Simulation summary

Compound	Functional	Result
InAs at −1% strain	VASP (mBJ)	bimolecular recombination coefficient B 0.287 10⁻¹⁰ cm³/s; log₁₀ C$_p$ (direct Auger) -27.54 cm⁶/s; lowest indirect valley (X or L) energy above the direct valley 0.992 eV
HfO2: monoclinic HfO2 with 1 C and 1 F added, and 3 O removed, in charge state −1, structure 9dcaaa	our DFT code (PBEsol)	net change in energy since the start -0.84 eV